Calculated properties

scalar-relativistic r²SCAN run on an isolated pair of neutral Nb and Cs atoms, lowest electronic state found finished: E(next) − E(lowest) for the electron configurations found at R = 0.4 Å = 0.19 eV, E(next) − E(lowest) for the electron configurations found at R = 0.6 Å = 0.45 eV, E(next) − E(lowest) for the electron configurations found at R = 0.7 Å = 0.02 eV, E(next) − E(lowest) for the electron configurations found at R = 0.9 Å = 0.46 eV, E(next) − E(lowest) for the electron configurations found at R = 1 Å = 0.30 eV, E(next) − E(lowest) for the electron configurations found at R = 1.1 Å = 0.13 eV
scalar-relativistic r²SCAN run on pair of neutral Al and Ag atoms in vacuum, minimum-energy electronic state among those found finished: E(next) − E(lowest) for the electron configurations found at R = 1 Å = 0.02 eV, E(next) − E(lowest) for the electron configurations found at R = 1.1 Å = 0.38 eV, E(next) − E(lowest) for the electron configurations found at R = 1.2 Å = 0.57 eV, E(next) − E(lowest) for the electron configurations found at R = 1.3 Å = 0.27 eV, E(next) − E(lowest) for the electron configurations found at R = 1.4 Å = 0.04 eV, E(next) − E(lowest) for the electron configurations found at R = 1.5 Å = 0.14 eV
scalar-relativistic r²SCAN run on an isolated pair of neutral As and Au atoms, lowest electronic state found finished: E(next) − E(lowest) for the electron configurations found at R = 1.5 Å = 0.99 eV
scalar-relativistic r²SCAN run on an isolated pair of neutral Cu and Sr atoms, lowest electronic state found finished: E(next) − E(lowest) for the electron configurations found at R = 0.9 Å = 0.56 eV, E(next) − E(lowest) for the electron configurations found at R = 1 Å = 0.57 eV, E(next) − E(lowest) for the electron configurations found at R = 1.1 Å = 0.55 eV, E(next) − E(lowest) for the electron configurations found at R = 1.2 Å = 0.48 eV, E(next) − E(lowest) for the electron configurations found at R = 1.3 Å = 0.39 eV, E(next) − E(lowest) for the electron configurations found at R = 1.4 Å = 0.28 eV
scalar-relativistic r²SCAN run on pair of neutral Be and Os atoms in vacuum, minimum-energy electronic state among those found finished: E(next) − E(lowest) for the electron configurations found at R = 0.9 Å = 0.75 eV, E(next) − E(lowest) for the electron configurations found at R = 1 Å = 0.08 eV, E(next) − E(lowest) for the electron configurations found at R = 1.2 Å = 0.78 eV, E(next) − E(lowest) for the electron configurations found at R = 1.3 Å = 0.16 eV, E(next) − E(lowest) for the electron configurations found at R = 1.4 Å = 0.63 eV, E(next) − E(lowest) for the electron configurations found at R = 1.5 Å = 0.74 eV
scalar-relativistic r²SCAN run on pair of neutral K and W atoms in vacuum, minimum-energy electronic state among those found finished: E(next) − E(lowest) for the electron configurations found at R = 2 Å = 0.74 eV, E(next) − E(lowest) for the electron configurations found at R = 2.8 Å = 0.96 eV
scalar-relativistic r²SCAN run on pair of neutral Ru and Pb atoms in vacuum, minimum-energy electronic state among those found finished: E(next) − E(lowest) for the electron configurations found at R = 1.3 Å = 0.15 eV, E(next) − E(lowest) for the electron configurations found at R = 1.4 Å = 0.62 eV, E(next) − E(lowest) for the electron configurations found at R = 1.5 Å = 0.47 eV, E(next) − E(lowest) for the electron configurations found at R = 1.6 Å = 0.23 eV, E(next) − E(lowest) for the electron configurations found at R = 1.8 Å = 0.54 eV, E(next) − E(lowest) for the electron configurations found at R = 2 Å = 0.35 eV
scalar-relativistic r²SCAN run on pair of neutral Li and Br atoms in vacuum, minimum-energy electronic state among those found finished: E(next) − E(lowest) for the electron configurations found at R = 0.35 Å = 0.79 eV